gas-phase reaction Ru(allyl)2(CO)2 → Ru(allyl)(CO)2 + allyl / a collision-limit estimate on ωB97M(2)//PBE0-D3(BJ) (remark: not checked against measurements; far from the other functionals) / log10 of the upper limit to the high-pressure-limit rate constant (s⁻¹) at 200 °C: -10.4 / log10 of the upper limit to the high-pressure-limit rate constant (s⁻¹) at 300 °C: -5.0 / log10 of the upper limit to the high-pressure-limit rate constant (s⁻¹) at 400 °C: -1.2